Simulation summary

Compound & Functional & Remark & Migration barrier of the Ru vacancy (along [-12-1-3]) [eV] & Migration barrier of the Ru vacancy (in the plane, perpendicular to [-12-1-3]) [eV] & Migration barrier of the Ru self-interstitial (along [-12-1-3]) [eV] & Migration barrier of the Ru self-interstitial (in the plane, perpendicular to [-12-1-3]) [eV] \\
\hline
Ru self-diffusion along the (21-31) twin boundary in hcp Ru & GGA-PBEsol & the same calculation in r2SCAN missed its lab check & 1.10 & 1.10 & 0.61 & 0.61 \\